Formula	Case	Functional	Mean length of the stretching bonds [Å]	Cartesian force constant between the bond's two atoms (along the bond) [eV/Å²]	Hydrogen-bond length from H to O [Å]
α-cristobalite SiO2(101) with 4.9 single silanols per nm²	band of the O-H stretch of weakly hydrogen-bonded OH bonded to Si (one mode per cell) at the reacting site before the step Zn-O-H* + Hf(NMe2)4 → Zn-O-Hf(NMe2)3* + HNMe2 (earlier: ZnMe2 binds at O-H and loses Me as CH4, then H2O replaces the grafted group's Me with OH, releasing CH4), 1.6 nm² cell	r2SCAN+rVV10	0.968	47.3	2.37